First-principles data

When LaRhPdBiAs in P4/nmm is calculated with r2SCAN, the volume is 21.6 Å³ per atom.